Computed values

compound  symmetry  method  Kurtz–Perry effective second-harmonic generation coefficient dKP [pm/V]  d_max for E(2ω) ∥ E(ω) [pm/V]  Miller's delta [pm/V]
βII-Li₃VO₄  -  DFT-r2SCAN  1.52  2.17  0.172
AgGaGeO₄  I-4  DFT-r2SCAN  1.59  2.17  0.122